First-principles data

Formula  System  Theory  Remark  E_seg vs. substitutional solute in bulk NiAl (E_seg < 0: segregation favored) [eV]
Mo substituting for Ni at the Σ3 (112)[1-10] symmetric tilt grain boundary in CsCl-type NiAl  substituting for Ni 1.3 Å from the boundary plane, one solute atom per 0.80 nm²  r²SCAN  not checked against measurements  -0.09